Simulation summary

According to PBEsol, Si incorporated on the In sublattice (Si_In) (next to 1 As and 3 Sb) in ordered In0.6Ga0.4As0.2Sb0.8 in P1 (on 1 of 9 sublattice sites) (remark: doubtful) has an energy of substitution of 1.0 eV.
At the optPBE-vdW level, Sb incorporated on the W sublattice (Sb_W) (site 4 of 4) in ordered WS0.5Se1.5 in P3m1 (on 1 of 12 sublattice sites) (remark: doubtful: it includes the strain energy of another functional's geometry) shows an energy of substitution of 4.4 eV.
According to PBEsol, Ge incorporated on the Bi sublattice (Ge_Bi) in Ti6ZnBi in Pm-3 (on 1 of 4 sublattice sites) has an energy of substitution of -1.4 eV.
According to mBEEF, In incorporated on the Sn sublattice (In_Sn) in LaIrSn in P31m (on 1 of 9 sublattice sites) (remark: doubtful: it includes the strain energy of another functional's geometry) has an energy of substitution of 0.5 eV.
According to LDA, Cd substituting for Al in Y4AlS3 in Cmmm (1 in 4) (remark: doubtful: it includes the strain energy of another functional's geometry) has an energy of substitution of 0.2 eV.
According to PBEsol, Pb incorporated on the Ge sublattice (Pb_Ge) in Na2Ga2GeS6 in Fdd2 (on 1 of 4 sublattice sites) has an energy of substitution of 1.4 eV.
According to r2SCAN, Cd incorporated on the Ag sublattice (Cd_Ag) in Zr2AuAg in I4/mmm (on 1 of 8 sublattice sites) has an energy of substitution of -0.2 eV.
At the SevenNet-0+D3(BJ) (machine-learned potential) level, Na incorporated on the K sublattice (Na_K) in KBrF4 (potassium tetrafluoridobromate(III)) in I4/mcm (on 1 of 4 sublattice sites) shows an energy of substitution of 0.6 eV.